DFT results

Q: What does BLYP give for tetragonal TiW3Zr2C6 [P4mm]?
A: The density of states within about 0.4 eV of the Fermi energy is 0.398 states/eV per atom.